Simulation summary

crystal  symmetry  system  theory  remark  site spin magnetisation (Voronoi-cell integration) [electrons]
diamond cubic silicon  -  Ga_Si–Cᵢ, charge 0, spin 1/2, about C2v symmetry, nucleus: Ga with 1 C at 1.92 Å and 2 Si at 2.32 Å, part of the defect, 1.92 Å from the atom with the most spin  r2SCAN on HSE06 geometries  -  -0.006
4H-silicon carbide  -  O_C–Va_C, 4H polytype, charge +1, spin 1/2, on the hexagonal site of C and the quasi-cubic site of C, about Cs symmetry, nucleus: Si with 4 C at 1.88 to 1.90 Å, 3.06 Å from the atom with the most spin, mean of 2 alike  r2SCAN on HSE06 geometries  -  0.016
monoclinic hafnium oxide  -  N_O–Hᵢ, charge -1, spin 1/2, on the O site with 3 Hf at a mean 2.08 Å, about C1 symmetry, nucleus: Hf with 7 O at 2.02 to 2.26 Å, 3.31 Å from the atom with the most spin  DD-PBE0 on HSE06 geometries  this charge is never the stable one  0.075
alpha-quartz SiO2  P3221  B on Si's site next to P on Si's site, charge +1, spin 1/2, about C1 symmetry, nucleus: P with 4 O at 1.51 to 1.54 Å, part of the defect, 3.87 Å from the atom with the most spin  r2SCAN on HSE06 geometries  -  -0.001
β-silicon nitride  -  Au_Si, charge 0, spin 1/2, about C1 symmetry, nucleus: Si with 4 N at 1.69 to 1.74 Å, 1.69 Å from the atom with the most spin, the lower in isotropic coupling's size of 2 such  DD-PBE0 on HSE06 geometries  the ground state is unsure  0.010